Simulation summary

When SnPbTi2O6 [No. 107] is calculated with LDA+U (remark: doubtful: it includes the strain energy of another functional's geometry), the mixing energy relative to PbTiO3 and SnTiO3 in the P4mm structure is 0.299 meV/atom.